Simulation summary

## clean (100) surface of TiN, reaction [C5H7O2]* + RuCpEt(CO)2 → Et* + [C5H7O2]Ru(C5H5)(CO)2* (RuCpEt(CO)2 = dicarbonyl(cyclopentadienyl)(ethyl)ruthenium) at a full inhibitor layer of acetylacetone (enol) (bound by Hacac → C5H7O2* + ½ H2; 3.4 per nm²), 1.78 nm² cell
r2SCAN+rVV10 results
remark: not checked against measurements; from a constrained structure, not a true saddle
apparent activation energy relative to the separated reactants: 4.17 eV

## clean (110) surface of NiAl, bis(ethylcyclopentadienyl)ruthenium adsorbed on a full inhibitor layer of aniline (bound by aniline → C6H6N* + ½ H2; 4.3 per nm²), less one molecule per cell,, 0.92 nm² cell, gas at 10 Pa
transition-state theory on optB88-vdW//r2SCAN+rVV10 results
remark: not checked against measurements; crowded by its periodic images; with estimated vibrations
common logarithm of the fraction of sites occupied by the intact molecule at equilibrium at 250 °C, disregarding reactions: -4.8

## bare (100) face of copper, tricarbonyl(trimethylenemethane)ruthenium adsorbed on a full inhibitor layer of (dimethylamino)trimethylsilane (bound by SiMe3(NMe2) → SiC5H14N* + ½ H2; 2.0 per nm²), 1.01 nm² cell
transition-state theory on r2SCAN+rVV10 results
remark: not checked against measurements; with estimated vibrations
log10 k_des (k_des in s⁻¹) for desorption of the intact molecule at 150 °C: 11.9

## hydroxylated h-La2O3(0001) with 10.0 OH nm⁻², tricarbonyl(2,3-dimethylbutadiene)ruthenium adsorbed, 1.20 nm² cell
transition-state theory on r2SCAN+rVV10 results
remark: not checked against measurements; the slab has a lower form; the surface has many forms, and lower ones may exist
activation energy of non-dissociative desorption at 250 °C (Arrhenius): 0.74 eV
lg(A/s⁻¹) for desorption of the undissociated molecule, T = 250 °C: 18.0
log10 k_des (k_des in s⁻¹) for desorption of the intact molecule at 150 °C: 9.2
log10 k_des (k_des in s⁻¹) for desorption of the intact molecule at 250 °C: 10.9
log10 k_des (k_des in s⁻¹) for desorption of the intact molecule at 350 °C: 12.0
log10 k_des (k_des in s⁻¹) for desorption of the intact molecule at 450 °C: 12.8

## amorphous SiO2 with 4.1 OH/nm², reaction O-H* + Ru(EtCp)2 → O-Ru(EtCp)* + EtCpH (Ru(EtCp)2 = bis(ethylcyclopentadienyl)ruthenium) at a full inhibitor layer of (tert-butyl)(dimethylamino)dimethylsilane (bound by SiMe2(tBu)(NMe2) + H* → SiC6H15* + C2H7N; 2.1 per nm²), less one molecule per cell,, 1.45 nm² cell
r2SCAN+rVV10 results
remark: not checked against measurements; a higher saddle may lie on the way; an unconfirmed saddle; one patch of a glass that a learned potential made; the slab has a lower form
apparent activation energy relative to the separated reactants: 1.50 eV
ETS − EIS, with the adsorbed state as initial state (IS): 2.40 eV

## bare cubic TaN(100), distorted, 3-hexyne adsorbed, 1.54 nm² cell
transition-state theory on rev-vdW-DF2//r2SCAN+rVV10 results
remark: not checked against measurements; a structure isn't fully relaxed; its electronic state is in doubt; the ideal slab's distortion is peculiar to this cell
activation energy of non-dissociative desorption at 250 °C (Arrhenius): 2.01 eV
log10 k_des (k_des in s⁻¹) for desorption of the intact molecule at 150 °C: -5.8
log10 k_des (k_des in s⁻¹) for desorption of the intact molecule at 250 °C: -1.2
log10 k_des (k_des in s⁻¹) for desorption of the intact molecule at 350 °C: 1.9
log10 k_des (k_des in s⁻¹) for desorption of the intact molecule at 450 °C: 4.1

## OH-terminated 4H-SiC(0001) (one OH per surface Si atom), bis(cyclopentadienyl)ruthenium adsorbed, 0.98 nm² cell, gas at 10 Pa
transition-state theory on HSE06-D3(BJ)//r2SCAN+rVV10 results
remark: not checked against measurements; on the hexagonally stacked one of this polytype's two terraces
common logarithm of the fraction of sites occupied by the intact molecule at equilibrium at 250 °C, disregarding reactions: -7.5

## wurtzite-structure (B4) CoO(0001) with 5.7 bridging OH per nm², standing in for the native oxide of cobalt, reaction [C4H9O3P]H* + Ru(EtCp)2 → [C4H9O3P]Ru(EtCp)* + EtCpH (Ru(EtCp)2 = bis(ethylcyclopentadienyl)ruthenium) at a full inhibitor layer of butylphosphonic acid (bound by BuPO3H2 → PC4H10O3* + H*; 2.8 per nm²), 1.40 nm² cell, gas at 10 Pa
transition-state theory on optB88-vdW//r2SCAN+rVV10 results
remark: not checked against measurements; an unconfirmed saddle; the product can fall back, so it assumes a further step that takes 1 s; the separated products may be too high; this method nearly closes the oxide's gap; with estimated vibrations
log10 of the net turnover frequency in s⁻¹ at 150 °C, neglecting competing reactions: -10.3
log10 of the net turnover frequency in s⁻¹ at 250 °C, neglecting competing reactions: -7.6
log10 of the net turnover frequency in s⁻¹ at 350 °C, neglecting competing reactions: -5.7

## amorphous MoO3 with 4.1 OH per nm² (a model of molybdenum's native oxide), carrying the product of Ru(PhEt)(Et-chd) → Ru(PhEt)* + Et-chd, reaction Ru(PhEt)* + H2 → RuH(PhEt)* + H* (with that H on an atom that held the fragment), 1.46 nm² cell
optB88-vdW//r2SCAN+rVV10 results
remark: not checked against measurements; one patch of a glass that a learned potential made; the precursor's own reaction is doubtful
adsorbed-product state energy with respect to the isolated reactants: 0.11 eV

## tungsten (110) surface with an ordered (2×1) oxygen adlayer in three-fold hollows at half-monolayer coverage, reaction RuCp2 → C10H9Ru* + H* (by C-H scission, on the surface's metal atoms; RuCp2 = bis(cyclopentadienyl)ruthenium), 1.13 nm² cell, gas at 10 Pa
transition-state theory on rev-vdW-DF2//r2SCAN+rVV10 results
remark: this method missed its lab check on sticking probabilities; assumes that the H is carried off
log10 of the net turnover frequency in s⁻¹ at 150 °C, neglecting competing reactions: 0.0
log10 of the net turnover frequency in s⁻¹ at 250 °C, neglecting competing reactions: 0.0
log10 of the net turnover frequency in s⁻¹ at 350 °C, neglecting competing reactions: 0.0
log10 of the net turnover frequency in s⁻¹ at 450 °C, neglecting competing reactions: 0.0

## unpassivated (010)-oriented NiSi (Pnma axes, with b the smallest lattice constant), reaction Ru(EtCp)2 → Ru(EtCp)* + EtCp* (Ru(EtCp)2 = bis(ethylcyclopentadienyl)ruthenium) at a full inhibitor layer of (dimethylamino)trimethylsilane (bound by SiMe3(NMe2) → SiC5H14N* + ½ H2; 0.9 per nm²), 1.13 nm² cell, gas at 10 Pa
transition-state theory on r2SCAN+rVV10 results
remark: not checked against measurements; from a constrained structure, not a true saddle; the slab has a lower form; with estimated vibrations
log10 of the net turnover frequency in s⁻¹ at 150 °C, neglecting competing reactions: -9.6
log10 of the net turnover frequency in s⁻¹ at 250 °C, neglecting competing reactions: -8.0
log10 of the net turnover frequency in s⁻¹ at 350 °C, neglecting competing reactions: -6.9

## Si0.5Ge0.5(100)-(2×1):H (1 H per dimer atom), reaction Ge-H* + MoOCl4 → Ge-MoOCl3* + HCl, 1.22 nm² cell, gas at 10 Pa
transition-state theory on optB88-vdW//r2SCAN+rVV10 results
remark: r2SCAN+rVV10 missed its lab check on sticking probabilities; one random arrangement of the alloy; with estimated vibrations
log10 of the reverse rate constant in s⁻¹ at 250 °C: 6.3
lg of the reactive collision probability at the surface at 250 °C: -2.9

## bare (0001) face of ruthenium, trihydrido(trimethylamine)aluminium adsorbed on a full inhibitor layer of butanethiol (bound by BuSH → C4H9S* + ½ H2; 5.7 per nm²), less one molecule per cell,, 1.57 nm² cell
transition-state theory on rev-vdW-DF2//r2SCAN+rVV10 results
remark: not checked against measurements; with estimated vibrations
log10 k_des (k_des in s⁻¹) for desorption of the intact molecule at 150 °C: 12.5

## non-crystalline RuO2 skin on Ru(0001) carrying 3.8 OH groups per nm² (native oxide of ruthenium, modelled), reaction AlMe3 → C3H8Al* + H* (by C-H scission; AlMe3 = trimethylaluminium), 1.57 nm² cell
optB88-vdW//r2SCAN+rVV10 results
remark: r2SCAN+rVV10 missed its lab check on barriers; a structure isn't fully relaxed; its electronic state is in doubt; one patch of a glass that a learned potential made; other bonds change too; the reference surface relaxed to a lower form
apparent activation energy relative to the separated reactants: -0.96 eV
largest on-path barrier, referenced to a local minimum along the path: 1.74 eV

## amorphous HfO2 with 6.7 OH/nm², reaction O-H* + SiH3(nBu) → O-SiH2(nBu)* + H2 (SiH3(nBu) = butylsilane), 1.19 nm² cell, gas at 10 Pa
transition-state theory on HSE06-D3(BJ)//r2SCAN+rVV10 results
remark: not checked against measurements; one patch of a glass that a learned potential made
log10 k in s⁻¹ for the product desorption step at 250 °C: 12.9

## amorphous Al2O3 with 7.2 OH/nm², reaction O-H* + SiMe2(NMe2)2 → O-SiMe2(NMe2)* + HNMe2 (SiMe2(NMe2)2 = bis(dimethylamino)dimethylsilane), 1.11 nm² cell
r2SCAN+rVV10 results
remark: not checked against measurements; one patch of a glass that a learned potential made; the slab has a lower form
adsorbed-product state energy with respect to the isolated reactants: -1.60 eV
gaseous product desorption energy: 0.49 eV

## AlN(0001), with NH2 on three in four of the top Al atoms and NH3 on the rest, carrying the product of N-H* + Ru(cymene)(chd) → N-Ru(cymene)(chd·H)*, reaction Ru(cymene)(chd·H)* + H2 → Ru(chd·H)(H2)* + cymene (with the co-reactant's H-H bond parted), 1.00 nm² cell, gas at 10 Pa
transition-state theory on optB88-vdW//r2SCAN+rVV10 results
remark: not checked against measurements; a lower path may exist; crowded by its periodic images; the ligand could probably leave far faster unaided; the polar slab has an unscreened field; the precursor's own reaction is doubtful; the reference surface relaxed to a lower form
log10 of the net turnover frequency in s⁻¹ at 150 °C, neglecting competing reactions: 4.0
log10 of the net turnover frequency in s⁻¹ at 250 °C, neglecting competing reactions: 4.1
log10 of the net turnover frequency in s⁻¹ at 350 °C, neglecting competing reactions: 4.3
log10 of the net turnover frequency in s⁻¹ at 450 °C, neglecting competing reactions: 4.4

## bare Mo(110), reaction Ru(cymene)(chd) → Ru(cymene)* + chd* (Ru(cymene)(chd) = (1,3-cyclohexadiene)(p-cymene)ruthenium), 1.12 nm² cell, gas at 10 Pa
transition-state theory on optB88-vdW//r2SCAN+rVV10 results
remark: r2SCAN+rVV10 missed its lab check on sticking probabilities; a higher saddle may lie on the way; crowded by its periodic images; the adsorbed molecule has a nearly broken bond; the product can fall back, so it assumes a further step that takes 1 s; with estimated vibrations
log10 of the net turnover frequency in s⁻¹ at 150 °C, neglecting competing reactions: -12.0
log10 of the net turnover frequency in s⁻¹ at 250 °C, neglecting competing reactions: -7.3
log10 of the net turnover frequency in s⁻¹ at 350 °C, neglecting competing reactions: -4.4
log10 of the net turnover frequency in s⁻¹ at 450 °C, neglecting competing reactions: -3.6

## amorphous Si3N4 with 4.3 NH2 and 4.3 NH per nm², reaction [C2H4S2]H* + Ru(EtCp)2 → [C2H4S2]Ru(EtCp)* + EtCpH (Ru(EtCp)2 = bis(ethylcyclopentadienyl)ruthenium) at a full inhibitor layer of 1,2-ethanedithiol (bound by ethanedithiol + NH2* → C2H5S2* + NH3; 3.4 per nm²), less one molecule per cell,, 1.16 nm² cell, gas at 10 Pa
transition-state theory on HSE06-D3(BJ)//r2SCAN+rVV10 results
remark: not checked against measurements; a lower path may exist; its edge-sharing tetrahedra may be unusually reactive; one patch of a glass that a learned potential made; the product can fall back, so it assumes a further step that takes 1 s; the reference layer relaxed to a lower form; the slab has a lower form; with estimated vibrations
log10 of the net turnover frequency in s⁻¹ at 150 °C, neglecting competing reactions: -13.2
log10 of the net turnover frequency in s⁻¹ at 250 °C, neglecting competing reactions: -12.8
log10 of the net turnover frequency in s⁻¹ at 350 °C, neglecting competing reactions: -10.3

## bare (111) face of iridium, bis(ethylcyclopentadienyl)ruthenium adsorbed on a full inhibitor layer of (dimethylamino)trimethylsilane (bound by SiMe3(NMe2) → SiC5H14N* + ½ H2; 1.9 per nm²), 1.59 nm² cell, gas at 10 Pa
transition-state theory on r2SCAN+rVV10 results
remark: not checked against measurements; with estimated vibrations
common logarithm of the fraction of sites occupied by the intact molecule at equilibrium at 250 °C, disregarding reactions: -6.6

## hydroxylated m-ZrO2(-111) surface (4.5 bridging OH/nm²), MoCl5 adsorbed on a full inhibitor layer of butanal (bound by butanal + H* → C4H9O*; 3.0 per nm²), less one molecule per cell,, 1.33 nm² cell, gas at 10 Pa
transition-state theory on HSE06-D3(BJ)//r2SCAN+rVV10 results
remark: not checked against measurements; with estimated vibrations
common logarithm of the fraction of sites occupied by the intact molecule at equilibrium at 400 °C, disregarding reactions: -0.8

## hydroxylated w-ZnO(0001) with 5.6 bridging OH nm⁻², reaction O-H* + Hf(NEtMe)4 → O-Hf(NEtMe)3* + HNEtMe (Hf(NEtMe)4 = tetrakis(ethylmethylamido)hafnium), 1.08 nm² cell, gas at 10 Pa
transition-state theory on rev-vdW-DF2//r2SCAN+rVV10 results
remark: this method missed its lab check on sticking probabilities; crowded by its periodic images; includes a rearrangement of the surface; other bonds change too; the polar slab has an unscreened field; with estimated vibrations
log10 of the net turnover frequency in s⁻¹ at 150 °C, neglecting competing reactions: 4.1
log10 of the net turnover frequency in s⁻¹ at 250 °C, neglecting competing reactions: 4.1
log10 of the net turnover frequency in s⁻¹ at 350 °C, neglecting competing reactions: 4.0
log10 of the net turnover frequency in s⁻¹ at 450 °C, neglecting competing reactions: 4.0

## clean Ir(111) vs. amorphous SiO2 with 4.1 OH/nm², initial uptake of (cyclopentadienyl)tris(dimethylamido)hafnium with no inhibitor, precursor at 10 Pa
transition-state theory on optB88-vdW//r2SCAN+rVV10 (no better than guessing on published processes) results
remark: r2SCAN+rVV10 missed its lab check on sticking probabilities; first steps on ideal surfaces, not a film's selectivity; one patch of a glass that a learned potential made; the slab has a lower form; this approach missed its lab check on selectivity; uptake on Ir(111) may be too high
decadic logarithm of the uptake rate ratio r(Ir(111))/r(SiO2) at 150 °C: 0.0
decadic logarithm of the uptake rate ratio r(Ir(111))/r(SiO2) at 250 °C: 0.0
decadic logarithm of the uptake rate ratio r(Ir(111))/r(SiO2) at 350 °C: 0.0